Computed values

crystal, space group, system, theory, result, measured
B2 BeRh, -, -, r2SCAN meta-GGA, density 8.77 g/cm³; energy above competing phases -72 meV/atom; states at Fermi level 0.62 per eV per atom, density 9.036 g/cm³ (X-ray density)
TiCu2Tl2S4, "C222, orthorhombic", temperature: 300, "Boltzmann equation in PET-MAD, on a structure that the potential relaxed and DFT didn't", share of the lattice thermal conductivity that is tunnelling between modes at 300 K by the Boltzmann equation in a learned potential 22 %; share of the heat-carrying phonons' scattering that is by four-phonon collisions at 300 K by the Boltzmann equation in a learned potential 24 %; free path beyond which half of the heat is carried at 300 K by the Boltzmann equation in a learned potential 2.7 nm, -